Computed values

orthorhombic MnAu14Ge [Amm2, orthorhombic], neutral Au vacancy (site 5 of 7), 32-atom cell by HISS -> density of states within about 0.4 eV of the Fermi level 0.270 states/eV per atom, spin polarisation near the Fermi level -2.27 %, largest spin moment on one atom 4.613 μB
cubic CrCo3 [Pm-3m, cubic] by HISS (remark: doubtful: the cell isn't fully relaxed) -> volume 13 Å³/atom
tetragonal TaCoAl2(110) slab [P4/mmm, tetragonal], 10.0 Å film by PBEsol+DMFT -> largest lasting moment of a d shell in the paramagnet 0.527 μB, largest instantaneous moment of a d shell 1.416 μB, mass enhancement of the quasiparticles 1.543
tetragonal TiNbPdZn [P4mm, tetragonal], neutral O interstitial, 32-atom cell by r2SCAN meta-GGA -> density of states within about 0.4 eV of the Fermi level 0.671 states/eV per atom
monoclinic Cu3AgHg2Si2Se4Te4 [C2, monoclinic] by HSE06 hybrid DFT -> onset of strong absorption (10 per μm) 1.920 eV, reflectance at 589 nm 36.97 %, refractive index at 589 nm 3.880, extinction coefficient at 589 nm 0.898, refractive index at 193 nm 2.052, extinction coefficient at 193 nm 1.923
monoclinic Ag2ZnSiO4 [Pc, monoclinic] by DD-RSH-CAM -> calculated widest gap near the Fermi level 3.765 eV, calculated gap between filled and empty levels 3.765 eV
trigonal RuIr(10-10) slab [P-3m1, trigonal], 9.4 Å film by r2SCAN meta-GGA -> density of states within about 0.2 eV of the Fermi level 1.286 states/eV per atom
rhombohedral PtTe [R-3m, rhombohedral], Na dopant on a Pt site, 1 in 14 by r²SCAN+rVV10 -> substitution energy 1.5 eV
orthorhombic Cs3AgF4 [Immm, orthorhombic], neutral Cs vacancy (8-fold site), 32-atom cell by DFT (PBEsol) -> calculated widest gap near the Fermi level 2.302 eV, calculated gap between filled and empty levels 0.000 eV
tetragonal MnZnGa2 [P4/mmm, tetragonal], Fe dopant on a Mn site, 1 in 8 by HSE06 hybrid DFT -> substitution energy 0.5 eV
orthorhombic InAl4As3Sb2(100) slab [Imm2, orthorhombic], 8.4 Å film by HSE12s -> electron affinity 4.0 eV
orthorhombic MgZn3Si2O8 [Imm2, orthorhombic], Li dopant on a Mg site, 1 in 4 by GAM -> net spin moment of the cell 0.985 μB, largest spin moment on one atom 0.078 μB
monoclinic Hf2S3(010) slab [C2/m, monoclinic], 5.3 Å film by r2SCAN meta-GGA -> mean distance to the nearest neighbour 2.498 Å, distance between the film's outermost nuclei 3.707 Å, shortest distance between two atoms 2.478 Å
monoclinic Sr3Al2As4 [C2/c, monoclinic], Ti dopant on an Al site, 1 in 8 by r²SCAN+rVV10 -> calculated gap between filled and empty levels 0.460 eV
MnCo3Ga4 [P4/mmm] by r2SCAN meta-GGA (remark: doubtful; without LO-TO splitting) -> top optical phonon 249 cm-1
Zr2PtPdAl2 [P-6m2], Ag substituting for Pd, 1 in 6 by PET-MAD-S 1.6 (machine-learned potential) -> substitution energy 1.3 eV